{"compound": "Cs2NpI4Cl2", "space_group": "C2/m", "method": "r2SCAN+U", "average Bader charge of Cs [e]": 0.86, "average Bader charge of Np [e]": 2.10, "average Bader charge of I [e]": -0.62, "average Bader charge of Cl [e]": -0.68}
{"compound": "La3SnC", "space_group": "Pm-3m", "method": "DFT-r2SCAN", "average Bader charge of La [e]": 1.35, "average Bader charge of Sn [e]": -2.03, "average Bader charge of C [e]": -2.02}
{"compound": "Li2MgW2O8", "space_group": "P-1", "method": "DFT-r2SCAN", "average Bader charge of Li [e]": 0.91, "average Bader charge of Mg [e]": 1.78, "average Bader charge of W [e]": 3.10, "average Bader charge of O [e]": -1.22}
{"compound": "LaRhIn", "space_group": "No. 189", "method": "DFT-r2SCAN", "average Bader charge of La [e]": 1.39, "average Bader charge of Rh [e]": -1.33, "average Bader charge of In [e]": -0.06}